InZn2PdBa in Imm2 (pressurized to 2 GPa) was studied in vdW-DF-cx, where its density of states within about 0.2 eV of the Fermi level equals 0.540 states/eV per atom.